First-principles data

Q: What does optB86b-vdW give for AgNiCo₈ in P3m1, #156 (remark: doubtful: it includes the strain energy of another functional's geometry)?
A: The E_form is 0.12 eV per atom.

Task: estimate the DFT-PBEsol result for Ni2Pt2Ag5 in Immm.
Answer: E_form 0.09 eV per atom

Q: What does DFT (r2SCAN) give for GaIn₈ in I4/mmm, #139?
A: The E_form is 0.03 eV per atom.

Q: What does PET-MAD-S 1.6 (machine-learned potential) give for LiCaMgSiN3 in C2/m?
A: The E_form is -1.23 eV per atom.